Calculations on the band of the rock of CH3 bonded to Si (the highest in wavenumber of 3 such; 2 modes per cell) at the reacting site after the step O-H* + SiMe3Cl → O-SiMe2Cl* + CH4 on SiO₂ (amorphous, surface OH: 4.1 nm⁻²) (cell area 1.5 nm²) with DFT (PBEsol) (remark: not checked against measurements; one small patch, and a learned potential made the glass; the product may have lower forms; rough, from few k-points) yield an infrared intensity (per cell, summed over both in-plane directions) of 200 km/mol. Calculations on the band of the N-C stretch of CH2 bonded to C and N (mixed with the rock of CH3 bonded to C; C-C stretch of CH3 bonded to C; the lower in wavenumber of 2 such; one mode per cell) at the reacting site after the step Si-H* + Hf(NEtMe)4 → Si-Hf(NEtMe)3* + HNEtMe on Si(100)-(2×1), with one H on each dimer atom (1.2 nm² cell) with rev-vdW-DF2 (remark: not checked against measurements; the product may have lower forms) yield an infrared intensity (per cell, field normal to the surface) of 0.0 km/mol. Calculations on the band of the rock of SiH2 bonded to two Ge (2 modes per cell) at the reacting site before the step H* + H* → H2(g) (with both atoms from the first of two neighbouring top atoms that aren't dimerised (SiH-H and SiH-H); each site atom also has an outer H) on H-covered Ge(001)-2×1, with its top layer of Si (cell area 2.6 nm²) with DFT (PBEsol) (remark: not checked against measurements; rough, from few k-points) yield an infrared intensity (per cell, summed over both in-plane directions) of 120 km/mol. With DFT (PBEsol), we obtain for the band of the rock of CH3 bonded to O (6 modes per cell) at the reacting site after the step O-H* + Hf(OMe)4 → O-Hf(OMe)3* + MeOH on hydroxylated alpha-Al₂O₃ (0001) carrying 15.3 × 10¹⁴ bridging OH/cm² (cell area 1.4 nm²) (remark: not checked against measurements; the product may have lower forms) an infrared intensity (per cell, field normal to the surface) of 41 km/mol. With DFT (PBEsol), we obtain for the band of the bend of NH bonded to Hf and Si (one mode per cell) at the reacting site after the step N-H* + Hf(MeCp)2Me(OMe) → N-Hf(MeCp)2(OMe)* + CH4 on β-phase Si₃N₄ (0001) surface with areal densities of 6.0 NH₂/nm² and 6.0 NH/nm² (cell area 1.5 nm²) (remark: not checked against measurements; the product may have lower forms; rough, from few k-points) an infrared intensity (per cell, summed over both in-plane directions) of 82 km/mol. Calculations on the band of the Hf-Cl stretch of Cl bonded to Hf (mixed with the skeletal bend at Hf bonded to seven O; 2 modes per cell) at the reacting site after the step O-HfCl3* + H2O → O-HfCl2(OH)* + HCl (earlier: HfCl4 binds at O-H and loses Cl as HCl) on hydroxylated monoclinic HfO₂(-111) with terminal and bridging OH densities of 2.3 and 2.3 nm⁻² respectively (cell area 1.3 nm²) with DFT (PBEsol) (remark: not checked against measurements; the product may have lower forms; less sure, as it couples to atoms that were held) yield an infrared intensity (per cell, field normal to the surface) of 17 km/mol.